Simulation summary

## Sr4Bi6O19 [I23]
r2SCAN+rVV10 results
energy of formation: -1.6 eV per atom

## CaTa2O4 (131) [Cmcm]
r2SCAN results
remark: perhaps lowered by a distortion
surface energy: 0.7 J/m²